## zinc monoxide [P6_3mc, #186], Zn-site Mg at the (11-20) prism-plane stacking fault, 1/2[1-101] translation, in the 0 charge state
r2SCAN results
Bader charge of Mg (on the site nearest the fault plane): 1.74 e
distance from Mg to its nearest atom (on the site nearest the fault plane): 1.943 Å
Bader charge of Mg (far from the fault): 1.74 e
distance from Mg to its nearest atom (far from the fault): 1.961 Å
relaxation volume (far from the fault): 0.0 Å³

## extra Mg atom in porous organosilicate glass (SiCOH) with two methyl groups to three Si, q = +2, average of the lowest-energy sites of the cells
r2SCAN results
remark: the glass is a bond-switching model
Bader charge of Mg: 1.78 e
net spin moment: 0 μB

## copper [Fm-3m, #225], Mg on a lattice site, supercell size: 108 sites
r2SCAN results
remark: the lone B has another site of nearly the same energy
Bader charge of Mg: 1.53 e
shortest Mg-Cu distance: 2.58 Å
displacement of Mg off the lattice site: 0.00 Å
coordination number of Mg: 12
relaxation volume: 4.9 Å³
isotropic value of the elastic dipole tensor: 5.0 eV

## elemental silicon [Fd-3m, #227], cleavage fracture on a (111) plane decorated with Mg_Si substitutional defects, Mg at the cleaved surface after relaxation, Mg areal density 1.95 nm⁻², i.e. 1 per 4 in-plane primitive cells, uncharged cell, interlayer spacing 2.36 Å at the cut
r2SCAN results
Bader charge of Mg: 1.42 e
shortest Mg-Si distance: 2.632 Å
height of Mg above the outermost host atom: 0.27 Å

## periclase (magnesium monoxide), B at the Mg position, defect charge of -1
r2SCAN results
Bader charge of Mg (one atom 4.3 Å from the defect's centre): 1.66 e
Bader charge of Mg (one atom 4.9 Å from the defect's centre): 1.66 e

## single Mg atom on suspended single-layer 1T-HfSe2 with one V_Se in the top face, adsorption from the upper side, relaxed
r2SCAN+rVV10 results
Bader charge of Mg: 0.90 e
shortest Mg-Se distance: 2.75 Å
shortest Mg-Hf distance: 3.06 Å

## AlN [P63mc], cleavage through a sheet of Mg on Al sites in the (10-10) plane, wurtzite structure, 1.62 Mg per nm² or 1 per 4 primitive cells of the plane, neutral cell, cut between atomic planes 1.79 Å apart, with Al and N outermost on both sides, with Mg in the crystal before cleaving
r2SCAN results
Bader charge of Mg: 1.61 e
shortest Mg-N distance: 2.007 Å
magnetic moment of Mg: 0.01 μB
expansion normal to the sheet: 0.06 Å

## single Mg atom on freestanding pristine monolayer 1H-MoSe2, as adsorbed
r2SCAN+rVV10 results
Bader charge of Mg: 0.72 e
Hirshfeld moment of Mg: 0.00 μB
net spin moment: 0 μB
shortest Mg-Se distance: 2.88 Å

## α-cristobalite SiO2(101) with 4.9 single silanols per nm², Mg atom (in C16H36MgN4; bonded to 2 N, and to 2 O of the surface) of reacted bis(N,N'-diisopropylacetamidinato)magnesium (turned into C16H36MgN4 (with H2 from the slab, on O)), coverage 0.61 per nm²
r2SCAN on r2SCAN+rVV10 geometries results
remark: other products may be lower
Bader charge of Mg (ground state): 1.67 e
Bader charge of Mg (with the core hole, counting its charge): 2.27 e
adsorbate's gain of Bader electrons with the core hole (which overstates the charge transfer): 0.16

## CoSi2 [Fm-3m], interstitial Mg
r2SCAN results
Bader charge of Mg: 1.63 e
magnetic moment of Mg: 0.0 μB
relaxation volume: 11.6 Å³
shortest Mg-Si distance: 2.47 Å
shortest Mg-Co distance: 2.62 Å

## 1T-SnS2 monolayer, free-standing, with adjacent upper-face and lower-face S vacancies at minimum separation and one Mg atom, as adsorbed
r2SCAN+rVV10 results
Bader charge of Mg: 1.62 e
Hirshfeld moment of Mg: 0.00 μB
net spin moment: 0 μB
shortest Mg-S distance: 2.35 Å
shortest Mg-Sn distance: 2.72 Å

## single Mg interstitial in low-density amorphous SiO2, q = +2, average of the lowest-energy sites of the cells
r2SCAN results
remark: the glass is a bond-switching model
Bader charge of Mg: 1.79 e
net spin moment: 0 μB

## cadmium(II) telluride [F-43m, #216], substitutional Mg on the Cd site at the (111) intrinsic stacking fault, defect charge of 0
r2SCAN results
Bader charge of Mg (on the site nearest the fault plane): 1.60 e
distance from Mg to its nearest atom (on the site nearest the fault plane): 2.804 Å
Bader charge of Mg (far from the fault): 1.60 e
distance from Mg to its nearest atom (far from the fault): 2.802 Å
relaxation volume (far from the fault): -3.0 Å³

## one magnesium atom on an unsupported 1H-WSe2 monolayer with a pair of selenium vacancies stacked directly above one another in the two faces, as adsorbed
r2SCAN+rVV10 results
Bader charge of Mg: 1.54 e
Hirshfeld moment of Mg: 0.00 μB
net spin moment: 0 μB
shortest Mg-W distance: 2.76 Å

## Mg_Ta substitutional defect in amorphous Ru37Ta37N26, average over sites
r2SCAN results
remark: a learned potential made the glass
Bader charge of Mg: 1.67 e
Bader volume of Mg: 5.2 Å³
magnetic moment of Mg: 0.0 μB
distance from Mg to its nearest atom: 2.08 Å

## Rh [Fm-3m], Mg on Rh's site at the intrinsic stacking fault on (111)
r2SCAN results
Bader charge of Mg (on the site nearest the fault plane): 1.62 e
distance from Mg to its nearest atom (on the site nearest the fault plane): 2.7 Å
Bader charge of Mg (far from the fault): 1.61 e
distance from Mg to its nearest atom (far from the fault): 2.697 Å
relaxation volume (far from the fault): 1.6 Å³

## an extra Mg atom in amorphous sp²-bonded BN, charge 0, mean over cells
r2SCAN results
remark: the glass is a bond-switching model
Bader charge of Mg (at the start of migration): 1.73 e
net spin moment (at the start of migration): 0 μB
distance from Mg to its nearest atom (at the start of migration): 2.03 Å
strain energy of the glass (at the start of migration): 2.73 eV

## NiAl [Pm-3m], Mg on Al's site at the antiphase boundary on (112), with a shift of 1/2[11-1]
r2SCAN results
Bader charge of Mg (on the site nearest the fault plane): 1.58 e
distance from Mg to its nearest atom (on the site nearest the fault plane): 2.501 Å
Bader charge of Mg (far from the fault): 1.60 e
distance from Mg to its nearest atom (far from the fault): 2.542 Å
relaxation volume (far from the fault): 3.1 Å³

## WSi2 [I4/mmm], Mg on W's site
r2SCAN results
Bader charge of Mg: 1.63 e
magnetic moment of Mg: 0.0 μB
relaxation volume: 5.6 Å³
shortest Mg-Si distance: 2.65 Å
shortest Mg-W distance: 3.19 Å

## amorphous Al2O3 sandwiched between Mo(110) electrodes with 6.2 additional O atoms/nm², added Mg atom (bonded to 5 O at 1.93 to 2.33 Å; 2.5 Å into the amorphous Al2O3 from the electrode's outer plane) at Mg on Al's site (2.5 Å into the amorphous Al2O3 from the electrode's outer plane) in a stack
r2SCAN results
remark: one small model of the interface; the stack has a lower, rebuilt form
Bader charge of Mg (ground state): 1.75 e
gain of electrons on the atom with a core hole (in the bands within about 1 eV of the Fermi level): 0.03

## single Mg atom inserted into an amorphous SiN:H network with 20 at.% H, q = +2, average of the lowest-energy sites of the cells
r2SCAN results
remark: the glass is a bond-switching model; the guest binds to a flaw of the glass in some cells
Bader charge of Mg: 1.73 e
net spin moment: 0 μB

## ruthenium monoaluminide [Pm-3m, #221], Mg at the Ru position
r2SCAN results
Bader charge of Mg: 1.57 e
magnetic moment of Mg: 0.0 μB
relaxation volume: 5.6 Å³
shortest Mg-Al distance: 2.73 Å
shortest Mg-Ru distance: 2.91 Å

## indium monoarsenide [F-43m, #216], substitutional Mg on the In site at the (111) intrinsic stacking fault, defect charge of -1
r2SCAN (VASP) results
Bader charge of Mg (on the site nearest the fault plane): 1.5 e
shortest Mg-As distance (on the site nearest the fault plane): 2.601 Å
displacement of Mg off its site (on the site nearest the fault plane): 0.01 Å
Bader charge of Mg (far from the fault): 1.5 e
shortest Mg-As distance (far from the fault): 2.597 Å
displacement of Mg off its site (far from the fault): 0.00 Å

## an extra Mg atom in amorphous WN, relaxed from the largest voids, mean over sites
r2SCAN results
remark: a learned potential made the glass
Bader charge of Mg (at the easiest hop's saddle): 1.71 e
Bader volume of Mg (at the easiest hop's saddle): 5.0 Å³
magnetic moment of Mg (at the easiest hop's saddle): 0.0 μB
distance from Mg to its nearest atom (at the easiest hop's saddle): 1.96 Å